Simulation summary

Compound & System & Theory & Remark & E$_{ads}$ of the molecule (negative = bound) [eV] \\
\hline
bare NiSi(010), in the setting Pnma, whose b is the shortest axis & MoCl5 adsorbed on a full inhibitor layer of butanethiol (bound by BuSH → C4H9S* + H*; 4.4 per nm²), 1.13 nm² cell & rev-vdW-DF2//r2SCAN+rVV10 & not checked against measurements; the adsorbed precursor is ionized, so this holds only at about one per cell; the slab has a lower form & -1.30 \\